r2SCAN gives a (1 0 2̄)-oriented surface of Sc₆InS₃ (P2₁/m, monoclinic) a work function of 3.61 eV.

PBEsol with ACBN0's U's predicts that CuGePS (R3m, rhombohedral) has a calculated band gap by ACBN0 of 0.00 eV.

r2SCAN gives Ca₈Mg (I4/mmm, tetragonal) a volume of 40.1 Å³ per atom.

Boltzmann equation in r²SCAN predicts that CdBeSe₂ (I4̄2d, tetragonal) has a share of the lattice thermal conductivity that is tunnelling between modes at 300 K by the Boltzmann equation in r2SCAN of 2.00 %, a ratio of the best direction's lattice thermal conductivity to the worst's at 300 K by the Boltzmann equation in r2SCAN of 1.22, a lattice thermal conductivity in its worst direction at 300 K by the Boltzmann equation in r2SCAN of 6.29 W/(m K), a mean width of the phonons, as a share of their frequency, at 300 K by the Boltzmann equation in r2SCAN of 0.90 % and a mean lattice thermal conductivity in r2SCAN at 300 K of 7.2 W/(m K).

G0W0@r²SCAN gives Pb₁₁Ta₅O₂₆ (C2/m, monoclinic) a narrowing of the bands at the Fermi level by G0W0 from r2SCAN of -52 %, an occupied bandwidth by G0W0 from r2SCAN of 0.90 eV and a quasiparticle weight Z at the Fermi level by G0W0 from r2SCAN of 0.751.

In experiments on Na2SeO4 (Fddd), the formation enthalpy is -254 kcal/mol (298 K). r²SCAN+rVV10 gives Na₂SeO₄ (P2₁/c, monoclinic) an energy of formation of -1.30 eV per atom.

r²SCAN, for the best-conducting or the mean polarisation predicts that CoSn₂ (I4/mcm, tetragonal) (remark: above a zero of ε1 at 0.59 eV that is too damped to count) has an energy of the lowest plasmon for the best-conducting or the mean polarisation of 15.34 eV.

G0W0 with spin-orbit coupling predicts that Ba3ZnO4 (Cmc21) has a calculated band gap of 4.56 eV.

Boltzmann equation in r²SCAN+U gives Cu₂NiSiO₅ (C2/c, monoclinic) (temperature: 300) (remark: without scattering by spins) a mean lattice thermal conductivity at 300 K by the Boltzmann equation in r2SCAN+U of 2.59 W/(m K), a lattice thermal conductivity in its worst direction at 300 K by the Boltzmann equation in r2SCAN+U of 1.89 W/(m K) and a ratio of the best direction's lattice thermal conductivity to the worst's at 300 K by the Boltzmann equation in r2SCAN+U of 1.93.

perturbation theory (r²SCAN) predicts that Ba₃AlP₃ (Cmce, orthorhombic) (temperature: 600, bands: hse06, carriers: holes, doping: 19) has an electronic permittivity, as AMSET was given it of 7.7.

G0W0@r²SCAN (with r²SCAN's spin-orbit coupling added) predicts that ZnInON (Pca2₁, orthorhombic) has a calculated least direct gap by G0W0 with spin-orbit coupling of 1.29 eV and a calculated excess of the least direct gap over the band gap by G0W0 with spin-orbit coupling of 0.03 eV.

r²SCAN+rVV10 gives Ca₅Ga₂As₆ (Pbam, orthorhombic) a shear modulus of 39 GPa and a Young's modulus of 95 GPa.

r2SCAN gives a (112̄4)-oriented surface of WCo₃ (P6̄m2, hexagonal) a surface energy of 2.26 J/m².

r²SCAN, of the electrons alone, at long wavelengths predicts that CdAlAsSe (Pca2₁, orthorhombic) has a birefringence of 0.020 and a refractive index of 2.696.

r2SCAN gives MgPd6Ga (Cmmm) a width of the hyperbolic range of photon energy of 0.00 eV, a chroma C* of 5, a lightness L* of 82, a redness a* of 0.00, a yellowness b* of 5 and a least plasma energy over polarisations of 3.82 eV.

PBEsol predicts that TiSnSi (C2/c, monoclinic) has a shear modulus of 62 GPa and a Young's modulus of 157 GPa.